Calculated properties

crystal, symmetry, functional, result
MgMnFeO4, P4122, r2SCAN+U, calculated minimum direct band gap 0.92 eV
In4PdIrSc2, Amm2, r2SCAN meta-GGA, "Re(ε) at 633 nm -1.7; optical dielectric constant (imaginary part, 633 nm) 18"